Simulation summary

Formula, Symmetry, System, Theory, Remark, Ionization potential [eV]
K2CsAt3, "P-3m1, #164", "(10-10) facet, d_slab = 4.5 Å", r2SCAN, -, 5.10
WUO4F4, -, sheet, HISS, -, 9.93
CrLiKO4, "I-4, #82", "(100) facet, d_slab = 13.8 Å", PBEsol, -, 6.69
Th2S2SeH2, -, "Bi substituting for Se (BiSe) in a sheet, 1 of 4 replaced", HSE12, -, 7.12
Cs2Cd2SnTe4, C2/m, "(010) surface, 7.0 Å film", MS-PBEl, -, 2.97
HgCd2Se2Te, "Imm2, #44", "(100) facet, d_slab = 11.0 Å", optB86b-vdW, -, 5.33
ZnHgCdS3, "P21, #4", "(100) facet, d_slab = 6.0 Å", BEEF-vdW, -, 6.11
Cd4S3Te, "R3m, #160", "(11-20) facet, d_slab = 4.2 Å", SG4, -, 5.70
Sc2S3, Fddd, "(010) surface, 10.3 Å film", PBEsol, -, 5.60
Ga3As2Sb, Cmc21, "(110) surface, 12.1 Å film", r2SCAN+rVV10, -, 5.06
SrHfP2, R3m, "(11-20) surface, 9.6 Å film", r2SCAN+SOC, -, 3.41
AgYSrSTe2, "Cmcm, #63", "(010) facet, d_slab = 14.3 Å", r2SCAN, -, 3.63
SnGe3, "Imm2, #44", "(010) facet, 6.8 Å slab, dangling bonds saturated with H", r2SCAN, -, 4.51
Cu2Ge3O8, C2/m, "(110) surface, 9.7 Å film", HLE16, not the ground state, 8.31
SrTeO4, P2/c, "(010) surface, 6.0 Å film", TASK, -, 5.59
BeK2Rb2As2, -, "(11-20) film, thickness ≈ 8 Å, indices referred to the ordered cell, Mg substituted for the outermost Be", HISS, -, 3.26